DFT results

Within r²SCAN, La2Co in I4/mcm (no spin) is found to have a volume per atom of 26.2 Å3/atom.

Within r²SCAN+rVV10, Bi1 Li1 S2 in #15 is found to have a volume per atom of 21.3 Å3/atom.

Within r²SCAN, As5 C8 Hf12 in #187 is found to have a volume per atom of 14.9 Å3/atom.

Within r²SCAN+rVV10, Er3 Ni1 Rh1 Si4 in #174 is found to have a volume per atom of 18.1 Å3/atom.

Within r²SCAN+rVV10, Cs2 H3 O1 Rb6 in #166 is found to have a volume per atom of 43.5 Å3/atom.

In3 N10 Zr9 in #164 was studied in r²SCAN, where its volume per atom equals 14.0 Å3/atom.

B8 N8 O6 Ti3 in #147 was studied in r²SCANh, where its volume per atom equals 10.4 Å3/atom.

C1 Sn2 Ta2 in #164 was studied in r²SCAN, where its volume per atom equals 19.0 Å3/atom.

Ag2 Hg7 Nb2 Pb5 S4 in #6 was studied in r²SCAN, where its volume per atom equals 24.6 Å3/atom.

Within r²SCAN, NiPt3 in R-3m is found to have a volume per atom of 14.4 Å3/atom.

Au1 C1 Ti2 in #164 was studied in r²SCAN, where its volume per atom equals 14.1 Å3/atom.

Within r²SCAN, Cu6 Ge1 S9 Si2 in #44 is found to have a volume per atom of 17.7 Å3/atom.

Within HSE, Cl1 Ge3 O31 Rh1 Sn12 in #42 is found to have a volume per atom of 11.7 Å3/atom.

Ce1 In2 Ni1 in #63 was studied in r²SCAN, where its volume per atom equals 22.0 Å3/atom.

Al3 C4 Zr2 in #194 was studied in r²SCAN, where its volume per atom equals 12.0 Å3/atom.

Within r²SCAN, Hf4 O15 Pb5 Zr1 in #160 is found to have a volume per atom of 14.5 Å3/atom.

Hg5 Os3 Re2 Ti6 in #47 was studied in r²SCAN+rVV10, where its volume per atom equals 17.7 Å3/atom.

Within r²SCAN+rVV10, In2 Ir5 K3 Sn8 in #164 (no spin) is found to have a volume per atom of 28.4 Å3/atom.

Within r²SCAN, Ir1 La2 O4 in #139 is found to have a volume per atom of 14.9 Å3/atom.

Ca1 Cu4 S3 in #166 was studied in r²SCAN, where its volume per atom equals 15.9 Å3/atom.

Within HSEsol, olivine-type CaYGaO4 in Pnma is found to have a volume per atom of 13.7 Å3/atom.

Within r²SCAN, LaSc2S4 in Cmcm is found to have a volume per atom of 21.3 Å3/atom.

Be6 Cu1 S14 Sn1 Zn6 in #1 was studied in r²SCANh, where its volume per atom equals 17.6 Å3/atom.

Within r²SCAN+rVV10, MgGa3As3Te in R3m is found to have a volume per atom of 25.0 Å3/atom.

Within r²SCAN, As7 Ni7 Rh1 S1 Se8 in #1 is found to have a volume per atom of 16.9 Å3/atom.

Within r²SCAN+U, Fe1 Gd2 O7 Sb1 in #74 is found to have a volume per atom of 12.5 Å3/atom.

InSe in C2/c (no spin) was studied in r²SCAN+rVV10, where its volume per atom equals 29.4 Å3/atom.

Within r²SCAN, Mn5Si3B in Cmc21 is found to have a volume per atom of 12.0 Å3/atom.

Within r²SCAN, Al1 W9 in #123 is found to have a volume per atom of 15.8 Å3/atom.

Within r²SCAN, Al1 Cr2 O5 in #63 is found to have a volume per atom of 10.3 Å3/atom.

Within r²SCAN, Lu2Hf3Ta2O14 in C2/m is found to have a volume per atom of 13.1 Å3/atom.

AuRe8Te8Se8Cl31 in P1 was studied in HSE06+D3, where its volume per atom equals 26.3 Å3/atom.